DFT results

1. zinc-blende InP (F-43m), Cd on In's site next to O on P's site, charge 0, C3v symmetry: HSE06 at r2SCAN's lattice (remark: the structure may be metastable in r2SCAN) average O–In bond length (3 bonds of the defect O, 64-site supercell, single k-point) 2.203 Å
2. ordered PbZr0.5Ti0.5O3 (R3m), titanium-site ruthenium (RuTi): HSE (remark: less sure for a partly filled d or f shell; a charge may not be stable; the host's gap is unsure) charge-state transition level (+3/+2) referenced to the VBM 0.02 eV, charge-state transition level (+3/+2) under the CBM 3.91 eV, charge-state transition level (+2/+1) referenced to the VBM 0.13 eV, charge-state transition level (+2/+1) under the CBM 3.80 eV
3. the fcc Cu(111) / 3 Si atoms per nm² / fcc Cu(111) junction, listed from the bottom up, close-packed rows parallel, the two leads twinned: LAK + Landauer transport (remark: the same calculation in r2SCAN missed its lab check on sharp joins of pure metals; an idealized interface) area-specific resistance 0.147 fΩ m², mean electron reflectance 14.1 %, area-normalized Landauer conductance 0.9600 ×10¹⁵ S/m²
4. AlSb (F-43m), antimony-site hydrogen (HSb): HSE closest hydrogen–aluminum distance, charge state +2 1.63 Å, distance of the H atom from the lattice site, charge +2 0.90 Å, closest hydrogen–aluminum distance, charge state 0 1.61 Å, distance of the H atom from the lattice site, charge 0 1.15 Å, closest hydrogen–aluminum distance, charge state -2 1.68 Å, distance of the H atom from the lattice site, charge -2 1.35 Å
5. sapphire (Al2O3), aluminum-site zinc (ZnAl), q = +1, S = 1, approximate C3 symmetry: DD-PBE0 on HSE06 geometries N↑ − N↓ summed over all Al atoms -0.04 electrons, N↑ − N↓ summed over all O atoms 1.88 electrons, N↑ − N↓ summed over all Zn atoms 0.16 electrons
6. singly charged NH2O anion in the aqueous phase, singlet; ligand, in any protonation state: hydroxylamine: ωB97M-V/SMD//B3LYP-D4 with no outer waters E_HOMO -7.230 eV, E(LUMO) (may correspond to a diffuse state) 1.944 eV, continuum solvation energy -354.1 kJ mol⁻¹, dipole moment (origin at the center of mass) 4.54 D
7. gaseous Nb(SH)4, name: tetrakis(sulfanyl)niobium: ωB97M-V//ωB97X-D3(BJ) (remark: not checked against measurements) IP_vert 7.90 eV, AIE 7.44 eV
8. amorphous InGaZnO4 (cooled at 3 K/ps), O atom (bonded to 1 In, 1 Ga and 1 Zn; 3.56 Å from the defect) at an O vacancy holding one H (charge -1; as H on metal; the missing O was bonded to 2 In, 1 Ga and 1 Zn; nearest metals In at 1.3 Å, In at 2.1 Å, Ga at 2.3 Å, Zn at 2.7 Å and Ga at 3.4 Å): HSE06 on r2SCAN geometries (remark: such values missed their lab check; a learned potential made the glass; metals trap two of the electrons, and in HSE06 such forms are almost never as stable as charge +1) ¹⁷O quadrupole coupling C_Q (eQV_zz/h) 5.32 MHz